{"compound": "BH2N(C(CH3)(NCH(CH3)2))(CH(CH3)2) adsorbed on Cu(111)", "method": "rev-vdW-DF2", "shortest adsorbate-to-substrate B–Cu bond distance [Å]": 2.17, "shortest adsorbate-to-substrate H–Cu bond distance [Å]": 1.77, "shortest adsorbate-to-substrate N–Cu bond distance [Å]": 2.08, "max. B-H bond length (adsorbate) [Å]": 1.26, "intramolecular B–N bond length of the adsorbed species [Å]": 1.49, "max. N-C bond length (adsorbate) [Å]": 1.50}